* NaCuS2 in Pnnm, (101) surface: r²SCAN (remark: may be polar) surface energy 0.35 J/m^2
* hexagonal SnCu2Th in #194, (11-20) surface plane: r²SCAN surface energy 1.44 J/m^2